Calculated properties

| compound | space group | system | theory | remark | D(E) averaged from about 0.4 eV below to about 0.4 eV above E_F [states/eV per atom] |
|---|---|---|---|---|---|
| Mo13Nb3 | Pm-3m | - | HISS | doubtful | 0.335 |
| Au2CaGe2 | I4/mmm | - | r2SCAN meta-GGA | - | 0.298 |
| RuThSi3 | I4mm | aluminum incorporated on the silicon sublattice (4-fold site), site fraction 1/15 | HSE06 hybrid DFT | - | 0.277 |
| 1T-NbTe2 | P-3m1 | Sn substituting for Te, 25% Sn | optB86b-vdW | - | 0.605 |
| AlIn2As3 | P-3m1 | - | mBEEF | doubtful | 0.428 |
| Rh3Ti4 | R-3 | - | r²SCAN-L | - | 1.094 |
| Ti8C5 | R-3m | - | optB86b-vdW | doubtful: the average over energy may be far from the value at the Fermi level itself, and can even change the other way | 0.522 |
| lautite (CuAsS) | Pnma | lead incorporated on the arsenic sublattice, site fraction 1/16 | PBEsol+D3(BJ) | - | 0.162 |
| Cu2AgAu | P4/mmm | neutral gold vacancy defect, 32-atom supercell | vdW-DF-cx | - | 0.282 |
| Y8PTe4Se3 | R-3m | neutral yttrium vacancy defect (next to 3 Se and 3 Te), 32-atom supercell | r²SCAN+SOC | - | 0.391 |
| Mg2PdIn | P4/mmm | - | r²SCAN-L | - | 0.339 |
| NiAs-type AlP | P63/mmc | Nb substituting for Al, 1 in 24 | HSE06 hybrid DFT | - | 0.173 |